Calculations on orthorhombic Ti3PtN [Imma] with r²SCAN yield a DOS(EF) (with SOC) of 0.56 per eV per atom and a binding energy per atom relative to free atoms (SOC included) of 6.14 eV/atom. Calculations on tetragonal BaAu4As3 [P4/mmm] with r²SCAN yield a DOS(EF) (with SOC) of 0.28 per eV per atom. With r²SCAN, we obtain for monoclinic WRh4Ir2 [C2/m] a DOS(EF) (with SOC) of 0.89 per eV per atom and a binding energy per atom relative to free atoms (SOC included) of 6.08 eV/atom. Calculations on monoclinic Ta2Cr3B4 [P2_1/c] with r²SCAN yield a DOS(EF) (with SOC) of 0.49 per eV per atom and a binding energy per atom relative to free atoms (SOC included) of 6.19 eV/atom. Calculations on cubic V6AuSb [Pm-3] with r²SCAN yield a DOS(EF) (with SOC) of 0.43 per eV per atom. With r²SCAN, we obtain for ScMn6Sn2Ge4 [P6/mmm] a DOS(EF) (with SOC) of 0.37 per eV per atom. With r2SCAN+rVV10, we obtain for hexagonal LaPdSb [P6_3/mmc] a DOS(EF) (with SOC) of 0.18 per eV per atom. With r2SCAN+rVV10, we obtain for spinel Yb2CdSe4 a DOS(EF) (with SOC) of 0.86 per eV per atom. Calculations on RbPtP [P-6m2] with r2SCAN+rVV10 yield a DOS(EF) (with SOC) of 0.53 per eV per atom and a binding energy per atom relative to free atoms (SOC included) of 3.87 eV/atom. Calculations on hexagonal SmPtSn [P-62m] with r²SCAN yield a DOS(EF) (with SOC) of 0.29 per eV per atom. With r²SCAN, we obtain for monoclinic SrAlSn2 [P2_1/m] a DOS(EF) (with SOC) of 0.21 per eV per atom. With r²SCAN, we obtain for hexagonal Y3Al4Sn2 [P-62m] a DOS(EF) (with SOC) of 0.49 per eV per atom. Calculations on monoclinic ScPdAu6 [C2/m] with r²SCAN yield a DOS(EF) (with SOC) of 0.38 per eV per atom. With r²SCAN, we obtain for B2 LaTl a DOS(EF) (with SOC) of 0.78 per eV per atom. Calculations on Cu4Au4Ga [I4/mmm] with r²SCAN yield a DOS(EF) (with SOC) of 0.31 per eV per atom. Calculations on Ba2ZrTaS6 [P21/c] with r²SCAN yield a DOS(EF) (with SOC) of 0.22 per eV per atom. With r²SCAN, we obtain for WFePt2 [P4/mmm] a DOS(EF) (with SOC) of 0.48 per eV per atom and a binding energy per atom relative to free atoms (SOC included) of 5.89 eV/atom. With r²SCAN, we obtain for orthorhombic Ca8Pt2Au3 [Cmmm] a DOS(EF) (with SOC) of 0.45 per eV per atom. With r²SCAN, we obtain for hexagonal LaPt4B [P6/mmm] a DOS(EF) (with SOC) of 0.31 per eV per atom and a binding energy per atom relative to free atoms (SOC included) of 5.96 eV/atom. Calculations on orthorhombic Sr3In3Sn8 [Immm] with r²SCAN yield a DOS(EF) (with SOC) of 0.47 per eV per atom. Calculations on monoclinic Ru2PdPt8 [C2/m] with r²SCAN yield a DOS(EF) (with SOC) of 1.22 per eV per atom. With r2SCAN+rVV10, we obtain for Cs3Ag2HgCl9 [P-3m1] a DOS(EF) (with SOC) of 0.22 per eV per atom. Calculations on K4NaPa3Se8 [R-3m] with r2SCAN+rVV10 yield a DOS(EF) (with SOC) of 0.45 per eV per atom. Calculations on monoclinic Y2Hf4Al3C3 [C2/c] with r²SCAN yield a DOS(EF) (with SOC) of 0.32 per eV per atom and a binding energy per atom relative to free atoms (SOC included) of 6.24 eV/atom.